DFT results

r2SCAN+rVV10 predicts that the reaction Ge-Se + H2S → Ge-SH + H-Se of one molecule with one Ge-Se bond in amorphous phase of GeSe₂ (reactant state with the molecule at the site, one scissile bond of 2.44 Å picked for a low-energy TS, attacked Ge centre bearing 2 Se, departing Se bearing 2 Ge at 94° to the scissile bond) (remark: a learned potential made the glass) has a distance from the attacked Ge to the leaving Se of 2.45 Å, a distance from the attacked Ge to the molecule's S of 4.07 Å, a distance from the molecule's S to the transferred H of 1.34 Å and a distance from the leaving Se to the transferred H of 3.05 Å.